Calculations on H⁻ formation from gaseous RuHF2 by electron-induced ion-pair dissociation, leaving RuF2⁺ with ωB97M-V//ωB97X-D3(BJ) (remark: not checked against measurements) yield a 0 K thermochemical limit for the reaction of 11.84 eV. Calculations on a C atom (bonded to O and 2 C) of intact adsorbed hexafluoroacetylacetone (enol) on amorphous InGaZnO4 with 6.9 OH groups/nm² (coverage 0.86 per nm²) with r²SCAN ΔSCF on r²SCAN+rVV10 geometries (remark: not checked against measurements; one small patch, and a learned potential made the glass; the surface is metastable, as it has a lower form; at best metastable, as a reacted form is lower; a bond of the surface opens) yield a C 1s core-level shift (CLS) with respect to the C atom of the free Hhfac molecule that is bonded to O and 2 C and lies 1.31, 1.36 and 1.52 Å from its heavy neighbours of -2.73 eV, an initial-state part of the C 1s shift (relative to C bonded to O and 2 C in gaseous Hhfac, 1.31, 1.36 and 1.52 Å from its heavy neighbours) of -1.66 eV and a final-state (screening) part of the C 1s shift (relative to C bonded to O and 2 C in gaseous Hhfac, 1.31, 1.36 and 1.52 Å from its heavy neighbours) of -1.07 eV. Calculations on the reaction Si-Si + HF → Si-F + H-Si of one molecule with one Si-Si bond in amorphous SiOₓ with x = 1.75 (modelled as Si40O70) (at one 2.32 Å bond picked as typical, with the attacked Si bonded to 3 O and 1 Si, and the leaving Si to 2 O and 2 Si at angles of 106°, 106° and 117° to the bond, in the product) with r²SCAN+rVV10 (remark: the glass is a bond-switching model) yield a separation between the attacked Si and the departing Si of 3.25 angstrom, a r(Si_attacked–F_molecule) of 1.60 angstrom, a d(F_molecule–H_transferred) of 2.29 angstrom and a Si(leaving)–H(transferred) distance of 1.47 angstrom. With r2SCAN, we obtain for C on O's site next to Si on Hf's site in HfO2 (Pca21) (in its lowest form at each charge) (remark: the supercell may bias an open shell's anisotropy; not checked against measurements) a lowest eigenvalue of the elastic dipole tensor in charge state +1, with the Fermi level at the VBM (positive for lattice expansion) of -12.0 eV, a middle of the three eigenvalues of the elastic dipole P, charge state q = +1, Fermi level pinned at the VBM, P > 0 for expansion of 0.3 eV and a largest principal value of the elastic dipole tensor in charge state +1 with the Fermi level at the VBM (positive for lattice expansion) of 8.3 eV. With harmonic transition-state theory on rev-vdW-DF2, we obtain for the reaction step c-C5H5* → CHCHCHCHCH* over Ru(0001) (remark: this method missed its lab check on barriers) a log10 of the forward rate coefficient in s⁻¹ at 200 °C of 3.7, a log10 of the forward rate coefficient in s⁻¹ at 300 °C of 5.2, a log10 of the forward rate coefficient in s⁻¹ at 400 °C of 6.3 and a log10 of the reverse rate constant in s⁻¹ at 300 °C of 4.2. With RPBE-D3//r²SCAN+rVV10, we obtain for SiH2(NHtBu)2 adsorbed on Si(100)-(2×1), with one OH and one H on each dimer, and every OH on the same side of the row (coverage 0.42 per nm², intact) (remark: not checked against measurements) an adsorption energy, negative when adsorption is favourable of -0.94 eV. Calculations on Ba5Al5Pb (P-6m2, hexagonal) (r2SCAN structure) with r2SCAN yield a G/A (ballistic) across (0001) of 0.126 ×10¹⁵ S/m², a G/A (ballistic) across (10-10) of 0.153 ×10¹⁵ S/m², a G/A (ballistic) across (11-20) of 0.161 ×10¹⁵ S/m² and a G/A (ballistic) across (10-11) of 0.163 ×10¹⁵ S/m². Calculations on an In atom (bonded to 6 O; to 5 O without the defect; 2.86 Å from the defect) at interstitial H (charge -1; as a hydroxyl; nearest metals Ga at 2.7 Å, In at 2.7 Å, In at 2.8 Å, In at 2.9 Å and In at 3.1 Å) in a-In–Ga–Zn–O with cation ratio In:Ga:Zn = 2:2:1 with r2SCAN (remark: such values missed their lab check, which had only other elements; a learned potential made the glass; metals trap two of the electrons, and in HSE06 such forms are almost never as stable as charge +1) yield a ¹¹⁵In NMR quadrupolar coupling parameter C_Q of -208 MHz and an electric field gradient asymmetry parameter of 0.46. With LAK on r²SCAN geometries, we obtain for an O atom (neighbours Zn at 1.90 Å (which has 3 O), Ga at 2.02 Å (5 O), Ga at 2.13 Å (5 O), In at 2.19 Å (6 O); 3.63 Å from the defect) at interstitial H (charge -1; as H on metal; nearest metals Ga at 1.6 Å, Ga at 2.4 Å, Zn at 2.4 Å, Ga at 2.8 Å and Zn at 2.9 Å) in a-In–Ga–Zn–O with cation ratio In:Ga:Zn = 1:3:2 (remark: such values missed their lab check; a learned potential made the glass; usually not the lowest form at this charge; includes a lasting rearrangement of the glass; the sign means little, as η is near 1) a ¹⁷O NMR quadrupolar coupling parameter C_Q of -1.78 MHz and an electric field gradient asymmetry parameter of 0.92. With transition-state theory on optB88-vdW//r²SCAN+rVV10, we obtain for the reaction [C5H7O2]* + Ru(C6H6)(chd) → [C5H7O2]Ru(C6H6)* + chd (Ru(C6H6)(chd) = (benzene)(1,3-cyclohexadiene)ruthenium) at a full inhibitor layer of acetylacetone (enol) (bound by Hacac → C5H7O2* + ½ H2; 3.4 per nm²) on TiN (100), bare (1.78 nm² cell, gas at 10 Pa) (remark: not checked against measurements; from a constrained structure, not a true saddle; its electronic state is in doubt; with estimated vibrations) an Arrhenius parameter E_a for the rate constant from the adsorbed state at 250 °C of 5.36 eV and a log10[k(250 °C)/s⁻¹] for the adsorbed precursor state reacting of -38.6. Calculations on an antiparallel bilayer of CdI2-type PbCl2 on InSe in AbbA BaC stacking (sites lettered from the bottom, anions in capitals, strained to a common lattice) with rev-vdW-DF2 (remark: not checked against measurements) yield an electrostatic potential offset between vacuum plateaus (top minus bottom) of 39.7 mV, a rigid-layer shear (C) mode frequency of 13.0 cm-1 and a layer-breathing phonon frequency with the layers treated as rigid of 24.0 cm-1. With r²SCAN+rVV10, we obtain for ZrO2 (polar orthorhombic, Pca2_1) co-doped with Y on 6.25% and Sc on 6.25% of cation sites, with charge-compensating vacancies on 3.12% of the O sublattice (stress-free, one quasi-random Zr28Y2Sc2O62 cell, single domain, axis 1 the long one and 3 along the polarization as counted from fluorite) (remark: a more distorted form of the stress-free polar phase is lower) a clamped-ion piezoelectric coefficient e33 of 0.55 C m⁻², a relaxed-ion minus clamped-ion piezoelectric constant e33 of -1.61 C m⁻² and a C33 (clamped-ion) of 418 GPa. With PBE0-D3(BJ)//ωB97X-D3(BJ), we obtain for the gas-phase ion-pair formation e⁻ + TiCl4(SMe2) → TiCl3(SMe2)⁺ + Cl⁻ + e⁻ (remark: not checked against measurements) a 0 K thermochemical limit for the reaction of 6.89 eV. With ωB97X-D3(BJ), we obtain for gaseous SiCl(NMe2)2 (name: chlorobis(dimethylamido)silicon) a net Hirshfeld charge on the Si atom of 0.30 e, a net Hirshfeld charge on the Cl atom of -0.17 e, a minimum Hirshfeld charge of any NMe2 ligand of -0.08 e, a maximum Hirshfeld group charge q(NMe2) of an individual dimethylamido ligand of -0.06 e, a Hirshfeld ρ_s(Si) of 0.65 and a Hirshfeld ρ_s(Cl) of 0.11. Calculations on the aqueous cleavage of the Si-O bond of Si(OH)3-OB(OH)3⁻ (a cluster model of borosilicate glass) by HF with H3O⁺ (3 further explicit waters, etchant at 1 mol/L, its parts already together, associative path) with ωB97M-V/C-PCM//B3LYP-D4 (remark: this method missed its lab check; the change with temperature is unreliable) yield a log₁₀(k_TST/s⁻¹) per bond (80 °C, [preassociated etchant] = 1 M) of 4.7. With r2SCAN, we obtain for an In atom (with a share of the trapped electrons; neighbours O at 2.12, 2.17, 2.17, 2.33 and 2.47 Å; nearest metal In at 3.16 Å; 2.07 Å from the defect) at an O vacancy (charge 0; the missing O was bonded to 3 In and 1 Zn; nearest metals In at 1.7 Å, In at 2.1 Å, Zn at 2.3 Å, In at 2.4 Å and Zn at 3.3 Å) in a-In–Ga–Zn–O with cation ratio In:Ga:Zn = 4:1:1 (remark: such values missed their lab check, which had only other elements; a learned potential made the glass; it may ionize in a larger cell) a ¹¹⁵In NMR quadrupolar coupling parameter C_Q of 256 MHz and an electric field gradient asymmetry parameter of 0.63.